Simulation summary

According to r²SCAN+U, triclinic DyFe6O34P8Rb7 (P-1) has a distance to the next valence band of its spin of 0.10 eV and a distance to the valence top of the other spin of 0.08 eV.

At the r²SCAN+U+rVV10 level, monoclinic Br4Cs2F2W (C2/m) shows a distance to the next valence band of its spin of 0.49 eV.